Calculated properties

## AlGeP (P3m1)
r2SCAN meta-GGA results
remark: signs depend on the cell's orientation
piezoelectric constant d15: -1.0 pC/N
piezoelectric constant d22: -0.1 pC/N
piezoelectric constant d31: -0.2 pC/N
piezoelectric constant d33: 0.7 pC/N

## Ag2CdZn3Ga2S8 (P1)
r2SCAN meta-GGA results
remark: signs depend on the cell's orientation
electronic contribution to the Pockels coefficient r11: -1.80 pm/V
electronic contribution to the Pockels coefficient r31: 0.64 pm/V
electronic contribution to the Pockels coefficient r21: 0.69 pm/V
electronic contribution to the Pockels coefficient r62: 0.67 pm/V
electronic contribution to the Pockels coefficient r53: 0.63 pm/V
electronic contribution to the Pockels coefficient r23: -0.33 pm/V

## Ba3S6ScY (R-3c), conduction electrons
r²SCAN + SOC results
peak thermoelectric power factor per relaxation time at 300 K: 23 ×10¹⁰ W/(m K² s)
peak thermoelectric power factor per relaxation time at 600 K: 31 ×10¹⁰ W/(m K² s)
peak thermoelectric power factor per relaxation time at 900 K: 33 ×10¹⁰ W/(m K² s)

## m-Li2O3Zr, hole carriers
HSE06 + SOC results
600 K Seebeck coefficient when doped to 1e+18 carriers per cubic centimeter: 805 μV/K
600 K Seebeck coefficient when doped to 1e+19 carriers per cubic centimeter: 607 μV/K
600 K Seebeck coefficient when doped to 1e+20 carriers per cubic centimeter: 411 μV/K
600 K Seebeck coefficient when doped to 1e+21 carriers per cubic centimeter: 231 μV/K

## tetragonal SeTl, hole carriers
HSE06 + SOC results
900 K Seebeck coefficient when doped to 1e+18 carriers per cubic centimeter: -86 μV/K
900 K Seebeck coefficient when doped to 1e+19 carriers per cubic centimeter: 216 μV/K
900 K Seebeck coefficient when doped to 1e+20 carriers per cubic centimeter: 152 μV/K

## Sr2LaRuO6 (P21/c), at 300 K
r2SCAN meta-GGA results
lattice heat conductivity: 2.1 W/m·K
κL (isotopically pure): 2.1 W/m·K
lattice thermal conductivity of a polycrystal with 100 nm grains: 1.7 W/m·K
thermal diffusivity due to phonons: 0.90 mm²/s
heat capacity at constant volume (Cv): 2.35 MJ/(m³ K)
heat-capacity-weighted anharmonic phonon linewidth as a percentage of frequency: 3.7

## L21 GaNi2Zr
r2SCAN meta-GGA results
TCR at 300 K: 0.34 % per K
specific electrical resistance at 77 K: 26 μΩ·cm
electrical resistivity ρ at 300 K of a 8 nm wire oriented along the most favourable of the three axes: 120 μΩ·cm
current-weighted carrier mean free path ℓ (300 K): 1.1 nm
Drude lifetime τD at T = 300 K: 2.4 fs
carrier thermal conductivity at 300 K according to the Wiedemann–Franz law: 6.4 W/m·K

## CdGa4As4Se (R3m), at 300 K
r2SCAN meta-GGA results
median speed of the phonons responsible for heat conduction along the hardest heat-flow direction: 2.1 km/s
median lifetime of the phonons responsible for heat conduction along the hardest heat-flow direction: 77 ps